DFT results

orthorhombic tin monoxide in Pmn21, orthorhombic | DFT (LDA) (remark: doubtful: it includes the strain energy of another functional's geometry) | total-energy difference E − E_Cmc21 -30.22 meV/atom